We ran r2SCAN+rVV10 on the (0 1 0) face of Y2BiSbO8 (Cmmm) (7.2 Å film) and found that its specific surface energy is 0.8 J m⁻².

We ran DFT (PBEsol) on a neutral Au vacancy in YAuBi2 (C2/m) (32-atom cell, from the pure elements) and found that its energy of formation is 0.6 eV.

We ran DFT (PBEsol) on the (100) surface of PtSnSe (Pca21) (6.3 Å film) and found that its electron affinity is 4.4 eV.

When zinc at the aluminum position in V4MoAl (P4/mmm) (1 in 4) is calculated with DFT (r2SCAN), the substitutional energy is 0.6 eV.

When the (100) surface of RhPt3 (I4/mmm) (7.8 Å film) is calculated with DFT (r2SCAN), the average DOS within approximately ±0.2 eV of the Fermi level is 1.562 states/eV per atom.

When the (001) surface of Ir6NiGa5 (Immm) (12.7 Å film) is calculated with DFT (PBEsol), the net magnetization is 0.1 μB per atom.

We ran optB88-vdW on the (0 1 0) face of La3Ni3Ge2 (Cmcm) (10.3 Å film) (remark: doubtful: it includes the strain energy of another functional's geometry) and found that its specific surface energy is 1.2 J m⁻².

We ran DFT (r2SCAN) on the (0 1 0) face of Nb3Pd (Cmmm) (4.4 Å film) and found that its average DOS within approximately ±0.2 eV of the Fermi level is 0.863 states/eV per atom.

We ran SOGGA on K2Ag2TiS4 (C222) and found that its computed largest Eg near the Fermi energy is 1.530 eV and its computed gap between the highest occupied and lowest unoccupied levels is 1.530 eV.

We ran MACE-MPA-0 (machine-learned potential) on the (110) surface of TaV2Mn3 (P4/mmm) (8.2 Å film) and found that its specific surface energy is 2.4 J m⁻².

We ran vdW-DF3-opt2 on Ca3SnSe4 (Pm-3m) and found that its Debye temperature from elastic constants is 300.9 K.

We ran PET-OMat-S+D3(BJ) (machine-learned potential) on Ga2Al2P3As (Cmm2) and found that its arithmetic mean of the Voigt and Reuss shear moduli is 45.97 GPa, its VRH Young's modulus is 115.8 GPa, its Poisson's ratio from the Hill-averaged bulk and shear moduli is 0.260, its HV (empirical estimate) is 6.942 GPa, its longitudinal acoustic velocity (polycrystalline average) is 6.276 km s⁻¹ and its transverse elastic wave velocity in the polycrystal is 3.574 km s⁻¹.

We ran PBEsol+SOC on the (1 1 1) face of L12 MnPd3 (4.4 Å film) and found that its specific surface energy is 1.7 J m⁻².

We ran rev-vdW-DF2 on a sheet of TaPtSe3Te (Cm) (4 layers) and found that its computed VBM–CBM gap is 0.0 eV.

When a neutral molybdenum vacancy defect (next to 5 Al and 9 Mo) in Mo4Al3 (I4/mmm) (35-atom cell) is calculated with DFT (r2SCAN), the average DOS within approximately ±0.4 eV of the Fermi level is 0.460 states/eV per atom.

When the (0 1 0) face of BaRuCoO5 (C2/c) (9.3 Å film) is calculated with DFT (r2SCAN) (remark: doubtful), the nearest-neighbor distance averaged over all atoms is 1.896 Å, the height difference between the highest and lowest nuclei in the film is 8.151 Å and the minimum nearest-neighbour distance is 1.721 Å.

When Sc2NiPtCu2Sn2 (P-4m2) is calculated with DFT (LDA), the average DOS within approximately ±0.4 eV of the Fermi level is 0.391 states/eV per atom.

We ran DFT (PBEsol) on ordered PuSe0.25S0.75 (Pm-3m) and found that its bulk modulus B0 is 85 GPa.

We ran r2SCAN+SOC on the (1 0 0) face of TiRhPtAu (I-4m2) (7.9 Å film) and found that its E_vac − EF is 4.6 eV.

We ran rVV10 on a 2D form of copper(II) tetracyanoborate (C2/m) (2 layers) and found that its me* is 8.89 m_0.

When a neutral oxygen vacancy defect (next to 2 Ni and 1 U) in β-UNiO4 (24-atom cell) is calculated with DFT (PBEsol), the average outward displacement of the defect's nearest neighbors is 0.061 Å and the maximum host-atom displacement Δr_max is 0.465 Å.

When the (100) surface of perovskite LuGaO3 (Pnma) (5.5 Å film) is calculated with SOGGA, the ionization potential is 5.7 eV.

When Ti4Co5Ag (P4/mmm) is calculated with DFT (r2SCAN), the lattice constant a is 2.993 Å, the lattice constant c is 14.50 Å, the density is 7.594 g/cm3, the nearest-neighbor distance averaged over all atoms is 2.500 Å and the minimum nearest-neighbour distance is 2.406 Å.

We ran hybrid DFT (HSE06) on ordered Zr0.5Ti0.5Sb (P21) and found that its average DOS within approximately ±0.2 eV of the Fermi level is 0.373 states/eV per atom.

When neutral antisite tin on the sulfur sublattice (site 1 of 2) in SnPt3S4Se4 (P-3m1) (36-atom cell) is calculated with HSE06+D3(BJ), the computed largest Eg near the Fermi energy is 0.322 eV and the computed gap between the highest occupied and lowest unoccupied levels is 0.000 eV.

We ran MACE-MPA-0 (machine-learned potential) on the (001) surface of CuWO4 (P21/c) (5.3 Å film) (remark: not the ground state) and found that its specific surface energy is 0.4 J m⁻².

When a neutral bismuth vacancy defect in Sc6PtBi2 (P31m) (27-atom cell) is calculated with OFR2, the average DOS within approximately ±0.4 eV of the Fermi level is 1.200 states/eV per atom.

When FeCo3Ni3 (P63/m) is calculated with DFT (r2SCAN), the volume per atom is 11 A^3/atom.

We ran PET-OMat-S (machine-learned potential) on a neutral As-on-Se antisite in Sn4AsSeS2 (P2/m) (32-atom cell, from the pure elements) and found that its energy of formation is 0.9 eV.

When the (1 0 0) face of ordered Hf0.8Ti0.2C (I4/m) (10.8 Å film) is calculated with SG4, the E_vac − EF is 3.7 eV.

When the (10-10) face of BaAu5 (P6/mmm) (12.0 Å film) is calculated with HISS, the E_vac − EF is 4.6 eV.

When K2Pb2Ge2O7 (P-3) is calculated with DFT (PBEsol), the enthalpy of formation is -1.7 eV/atom.